Calculated properties

HSE06 (partly with r2SCAN force constants) + T-matrix and Boltzmann transport run on w-InN, Y substitutional on In, BTE-RTA at 300 K, neutral defect density of 1e20 cm^-3 (remark: the same calculation in r2SCAN missed its lab check) finished: cut-off frequency below which phonon modes account for 50% of the lattice heat conduction = 2.2 THz, mean free path below which phonons carry 50% of the heat = 220 nm
RPBE run on O diffusion along the Σ13 (510)[001] symmetric tilt grain boundary in fcc Cu (remark: the same calculation in r2SCAN missed its lab check) finished: interstitial O migration energy along [001] = 0.31 eV, interstitial O migration energy along [1-50] = 1.20 eV
PBE0-D3(BJ)//ωB97X-D3(BJ) run on vapor-phase ligand metathesis of Ti(CH3)I3 with Al(CH3)3 giving Ti(CH3)2I2 and Al(CH3)2I (remark: not checked against measurements) finished: 298 K reaction enthalpy = 6.6 kJ/mol
r²SCAN run on a-In-Ga-O (cation ratio In:Ga = 1:5), Ga atom (bonded to 4 O; 3.60 Å from the defect) at an O vacancy holding one H (charge +1; as H on metal; the missing O was bonded to 1 In and 2 Ga; nearest metals Ga at 1.6 Å, Ga at 2.0 Å, In at 2.5 Å, Ga at 3.3 Å and Ga at 3.6 Å) (remark: such values missed their lab check; a learned potential made the glass) finished: ⁷¹Ga quadrupole coupling constant (C_Q) = 23.9 MHz, quadrupolar asymmetry parameter ηQ = 0.40
r2SCAN molecular dynamics run on WSe2, recoil event initiated on the tungsten sublattice, 2H polytype (6 Se neighbours), 150-atom box at 0 K on the r2SCAN+rVV10 lattice, knock-on aimed ~3° off one bond and away from its partner, 42° from head-on at a bonded neighbour, 47° from the c axis, clearing the Se atom 3.9 Å ahead by 1.4 Å finished: max. PKA displacement (E_PKA = 24.8 eV) = 3.66 Å
DD-PBE0 on HSE06 geometries run on bixbyite In2O3, complex formed by a N substitutional on O and a Mo substitutional on In, charge +1, spin 1/2, on the In site with 6 O at a mean 2.19 Å, about C1 symmetry, nucleus: In with 6 O at 2.17 to 2.25 Å, 3.44 Å from the atom with the most spin finished: e²Qq/h of ¹¹⁵In = 175 MHz, net spin within the atom's Voronoi cell = 0.002 electrons
PBEsol on HSE06 geometries run on monoclinic ZrO2 (space group P21/c), Ge on Zr's site next to Hf on Zr's site, charge -1, spin 1/2, about C1 symmetry, nucleus: O with 3 Zr at 2.09 to 2.17 Å, 2.58 Å from the atom with the most spin (remark: this charge is never the stable one) finished: ¹⁷O Fermi contact term = -47.3 MHz, anisotropic ¹⁷O hyperfine coupling constant b (A∥ = a + 2b) = -9.08 MHz, ¹⁷O quadrupolar coupling constant CQ = 0.59 MHz, net spin within the atom's Voronoi cell = 0.072 electrons
DD-PBE0 on HSE06 geometries run on wurtzite GaN (space group P63mc), Al on Ga's site next to Cd on Ga's site, charge 0, spin 1/2, about Cs symmetry, nucleus: Ga with 4 N at 1.94 to 1.95 Å, 1.95 Å from the atom with the most spin (remark: the isotropic part lacks core polarization) finished: ⁶⁹Ga isotropic hyperfine coupling = -79.8 MHz, b(⁶⁹Ga) (axial hf term, A∥ = a + 2b) = 1.76 MHz
ωB97X-D3(BJ) run on the reactant complex of the gas-phase protolysis NbCl5 + CH3C(O)OH → Nb(CH3C(O)O)Cl4 + HCl, singlet finished: H-Cl internuclear distance for the bond formed in going from reactants to products = 2.09 Å, H–Cl Mayer BO (bond made in the reaction) = 0.14
HSE06 on HSE06+D3(BJ) geometries run on amorphous HfO2 on monolayer WS2, O atom (bonded to 2 Hf at 1.91 to 1.97 Å with an angle of 122°; 2.3 Å from the defect's centre; 1.2 Å into the amorphous HfO2 from the interface) at an O vacancy (charge +2; 3.2 Å into the amorphous HfO2 from the interface) in a stack (remark: one small model of the interface) finished: IAO-derived net atomic charge q(O) in the ground state = -0.72 e
ωB97M-V/SMD//B3LYP-D4 with no outer waters run on [Ru(NH3)5(H2O)2]⁴⁺ in aqueous solution, capped trigonal prism (CTP), spin singlet finished: IAO net charge q(Ru) = 1.38 e, avg. IAO charge per bound NH3 = 0.43 e, mean IAO charge of the aqua ligands = 0.24 e, maximum hydrogen IAO charge = 0.462 e
RPBE run on one Mn atom adsorbed on the Au(111) slab with an applied equibiaxial tensile strain of 3% (remark: the same calculation in r2SCAN+rVV10 missed its lab check on metal adatoms) finished: E_ads (vs. isolated atom, negative = bound) = -2.360 eV